Simulation summary

Crystal; Symmetry; Case; Method; Remark; Result
trigonal intermetallic Sr₂Mg₆Zn₃; P31m, no. 157; V_{Sr}⁰ defect, 33-atom simulation cell; DFT (r2SCAN); -; density of states within about 0.4 eV of the Fermi level 0.579 states/eV per atom
Ag3GeS4; I-42m; neutral He interstitial, 32-atom cell; DFT (r2SCAN); -; density of states within about 0.4 eV of the Fermi level 0.517 states/eV per atom
Ta5Si3N; P63/mcm; neutral Si vacancy, 36-atom cell; r2SCAN+SOC; -; density of states within about 0.4 eV of the Fermi level 0.400 states/eV per atom
1T-silicon ditelluride; P3̄m1, no. 164; Al_{Si} defect, 11.1% Al substitution; HSE06+D3(BJ); doubtful; density of states within about 0.4 eV of the Fermi level 0.285 states/eV per atom
monoclinic intermetallic Ag₇Cu₂In₃; Pm, no. 6; Sn_{In} defect (12-fold site), 1 of 9 replaced; vdW-DF2; -; density of states within about 0.4 eV of the Fermi level 0.295 states/eV per atom
monoclinic zirconium aluminum tin antimonide (Zr₁₀AlSnSb₄); C2, no. 5; Zr_{Sb}⁰ defect, 32-atom simulation cell; r2SCAN+SOC; -; density of states within about 0.4 eV of the Fermi level 0.731 states/eV per atom
C14 Be2W; P63/mmc; Cr substituting for W, 1 in 12; DFT (LDA); -; density of states within about 0.4 eV of the Fermi level 0.262 states/eV per atom
trigonal TaSi₂ (tantalum disilicide); P3₂12, no. 153; Sc_{Ta} defect, 1 of 9 replaced; r2SCAN+rVV10; -; density of states within about 0.4 eV of the Fermi level 0.256 states/eV per atom
orthorhombic VCl₂I; Amm2, no. 38; Hf_{V} defect, 1 of 8 replaced; r2SCAN+D3(BJ); doubtful: the average over energy may be far from the value at the Fermi level itself, and can even change the other way; density of states within about 0.4 eV of the Fermi level 0.327 states/eV per atom
tetragonal intermetallic HfCrAl₆; P4/mmm, no. 123; Mo_{Cr} defect, 1 of 4 replaced; DFT (r2SCAN); -; "density of states within about 0.4 eV of the Fermi level 0.314 states/eV per atom; spin polarisation near the Fermi level -13.72 %; net spin moment of the cell 8.059 μB; largest spin moment on one atom 2.996 μB"
rhombohedral La₈Bi₃Te₄Se; R3̄m, no. 166; V_{La}⁰ defect (next to 3 Bi and 3 Te), 32-atom simulation cell; DFT-PBEsol; -; density of states within about 0.4 eV of the Fermi level 0.485 states/eV per atom
Nb4VRu; P4/mmm; Pt substituting for Ru, 1 in 4; SOGGA; -; density of states within about 0.4 eV of the Fermi level 0.933 states/eV per atom
tetragonal intermetallic Pd₁₂AuBi₃; P4/mmm, no. 123; Zn_{Pd} defect (site 2 of 5), 1 of 24 replaced; DFT (r2SCAN); -; density of states within about 0.4 eV of the Fermi level 0.507 states/eV per atom
beta-diniobium carbide; -; B_{C} defect (site 2 of 2), 1 of 9 replaced; optPBE-vdW; -; density of states within about 0.4 eV of the Fermi level 0.558 states/eV per atom
tetragonal ordered Hf₀.₅Ti₀.₅TaGe; I4mm, no. 107; Nb_{Ta} defect, 1 of 10 replaced; DFT (r2SCAN); -; density of states within about 0.4 eV of the Fermi level 0.494 states/eV per atom
tetragonal intermetallic Ba₅Sr₄; I4/mmm, no. 139; V_{Ba}⁰ defect (next to 8 Ba), 27-atom simulation cell; DFT-PBEsol; -; density of states within about 0.4 eV of the Fermi level 1.492 states/eV per atom
hexagonal intermetallic Ca₅Mg; P6̄2m, no. 189; -; hybrid DFT (HSE06); -; density of states within about 0.4 eV of the Fermi level 0.827 states/eV per atom
orthorhombic GdPd₂SiGe; Cmcm, no. 63; -; BLYP+U; -; "density of states within about 0.4 eV of the Fermi level 0.505 states/eV per atom; spin polarisation near the Fermi level -4.99 %; largest spin moment on one atom 6.907 μB"
Ba2AgGa4Ge3; C222; Zn substituting for Ga (site 1 of 3), 1 in 12; hybrid DFT (HSE06); -; density of states within about 0.4 eV of the Fermi level 0.278 states/eV per atom
monoclinic titanium nickel silicide (TiNiSi₄); C2/m, no. 12; Bᵢ⁰ defect, 36-atom simulation cell; BEEF-vdW; -; density of states within about 0.4 eV of the Fermi level 0.344 states/eV per atom
purple plague (AuAl₂); -; Ge_{Al} defect, 1 of 16 replaced; SCAN; -; density of states within about 0.4 eV of the Fermi level 0.269 states/eV per atom
tetragonal lanthanum rhodium gallium germanide (LaRh₂GaGe); I4mm, no. 107; Zn_{Ga} defect, 1 of 5 replaced; SOGGA; -; density of states within about 0.4 eV of the Fermi level 0.513 states/eV per atom
trigonal Ta₃Si₅C₈; P3m1, no. 156; Nb_{Ta} defect (site 1 of 3), 11.1% Nb substitution; AM05; -; density of states within about 0.4 eV of the Fermi level 0.315 states/eV per atom
monoclinic lead cadmium tin telluride (Pb₃CdSn₂Te₆); Pm, no. 6; -; optB88-vdW; -; density of states within about 0.4 eV of the Fermi level 0.120 states/eV per atom
tetragonal manganese ruthenium nitride (Mn₇RuN₈); P4/mmm, no. 123; well-separated dopants; MS-PBEl; not the ground state; "density of states within about 0.4 eV of the Fermi level 0.495 states/eV per atom; spin polarisation near the Fermi level 33.19 %; net spin moment of the cell 50.61 μB; largest spin moment on one atom 3.496 μB"
tetragonal titanium vanadium antimonide (TiV₅Sb₂); P4̄m2, no. 115; Ti_{V}⁰ defect (site 1 of 2), 32-atom simulation cell; DFT-PBEsol; -; density of states within about 0.4 eV of the Fermi level 1.131 states/eV per atom
Sc7CBr12; R3; I substituting for Br (site 3 of 4), 1 in 24; hybrid DFT (HSE06); doubtful: the cells may differ in a second way, such as a distortion that only some of them made, so their differences needn't come from the stated change; density of states within about 0.4 eV of the Fermi level 0.248 states/eV per atom
trigonal cobalt aluminum silicide (Co₂AlSi₂); P3̄m1, no. 164; As_{Co} defect, 1 of 12 replaced; BLYP; -; density of states within about 0.4 eV of the Fermi level 0.299 states/eV per atom
monoclinic Sn₃Si₅C₃Ge₅; Pm, no. 6; -; PBEsol+D3; -; density of states within about 0.4 eV of the Fermi level 0.092 states/eV per atom
cubic strontium palladium silicide (SrPdSi); P2₁3, no. 198; Pt_{Pd} defect, 1 of 16 replaced; HSE12s; -; density of states within about 0.4 eV of the Fermi level 0.241 states/eV per atom
tetragonal lanthanum silver antimonide (La₅Ag₂Sb); I4/mcm, no. 140; Nᵢ⁰ defect, 32-atom simulation cell; DFT (r2SCAN); -; density of states within about 0.4 eV of the Fermi level 1.109 states/eV per atom
cubic intermetallic TiPdNiSn; F4̄3m, no. 216; V_{Pd}⁰ defect, 32-atom simulation cell; hybrid DFT (HSE06); -; density of states within about 0.4 eV of the Fermi level 0.414 states/eV per atom